First-principles data

- PdSnTeSe₃ (P2₁): MS-B86bl (remark: doubtful: it includes the strain energy of another functional's geometry) energy of mixing from PdSnSe4 and PdSnTe4 in the P21/c structure -14.65 meV/atom
- Pd₂Sn₂Te₇Se (P1): PBEsol (remark: doubtful: the cell and its end members may not have kept one structure) energy of mixing from PdSnSe4 and PdSnTe4 in the P21/c structure 7.972 meV/atom